Calculated properties

Co (Fm-3m), H trapped at a vacancy, ferromagnetic | r2SCAN on rescaled RPBE geometries (remark: not checked against measurements; this functional tends to overestimate metals' moments) | log10 of the vacancies per host atom needed to trap half of the H (100 °C): -5.8 | log10 of the vacancies per host atom needed to trap half of the H (400 °C): -3.7 | log10 of the vacancies per host atom needed to trap half of the H (800 °C): -2.7
Ti2N (P42/mnm), H trapped at a vacancy of N | r2SCAN meta-GGA (remark: not checked against measurements) | log10 of the vacancies per host atom needed to trap half of the H (100 °C): -5.7 | log10 of the vacancies per host atom needed to trap half of the H (400 °C): -3.3 | log10 of the vacancies per host atom needed to trap half of the H (800 °C): -2.2
Ni2Si (Pnma), H trapped at a vacancy of Si | r2SCAN+rVV10 on rescaled r2SCAN geometries (remark: not checked against measurements) | log10 of the vacancies per host atom needed to trap half of the H (100 °C): -16.3 | log10 of the vacancies per host atom needed to trap half of the H (400 °C): -9.2 | log10 of the vacancies per host atom needed to trap half of the H (800 °C): -5.9
trigonal W2C (P-31m, no. 162), H at a vacancy trap on the W sublattice | r2SCAN+rVV10 on rescaled r2SCAN geometries (remark: not checked against measurements) | log10 of the vacancies per host atom needed to trap half of the H (100 °C): -8.9 | log10 of the vacancies per host atom needed to trap half of the H (400 °C): -4.9 | log10 of the vacancies per host atom needed to trap half of the H (800 °C): -2.9
hexagonal WC (P-6m2, no. 187), H at a vacancy trap on the W sublattice | PBEsol on rescaled r2SCAN geometries (remark: not checked against measurements) | log10 of the vacancies per host atom needed to trap half of the H (100 °C): -14.8 | log10 of the vacancies per host atom needed to trap half of the H (400 °C): -8.7 | log10 of the vacancies per host atom needed to trap half of the H (800 °C): -5.8
orthorhombic TiSi (Pnma, no. 62), H at a vacancy trap on the Si sublattice | RPBE on rescaled r2SCAN geometries (remark: not checked against measurements) | log10 of the vacancies per host atom needed to trap half of the H (100 °C): -14.7 | log10 of the vacancies per host atom needed to trap half of the H (400 °C): -8.3 | log10 of the vacancies per host atom needed to trap half of the H (800 °C): -5.3